## AlN, Hf substituting for Al neighboring a vacant N site, charge 0, spin 1, about Cs symmetry, nucleus: Al with 3 N at 1.90 to 1.92 Å, 2.92 Å from the atom with the most spin, mean of 2 alike
PBEsol on HSE06 geometries results
quadrupole coupling eQVzz/h of ²⁷Al: 3.94 MHz
net spin on the atom (in its Voronoi cell): 0.221 electrons